Calculations on Ba5CaO6 (space group C2/m) with DFT-PBEsol (remark: doubtful: two programs disagree under PBEsol) yield an energy of formation of -2.7 eV per atom.

Calculations on zircon-type SmCrO4 with DFT-r2SCAN yield an energy of formation of -2.7 eV per atom.